Simulation summary

## MnGeO4 (I41md)
r²SCAN+U results
volume: 9.3 Å³ per atom